Computed values

We ran r²SCAN+U on FeMn2Cl6 in P42/mnm and found that its formation energy per atom is -1.5 eV atom⁻¹.
When Mg2Eu3P2Br4 in P-3m1 is calculated with r²SCAN+rVV10, the theoretical minimum direct band gap is 0.14 eV.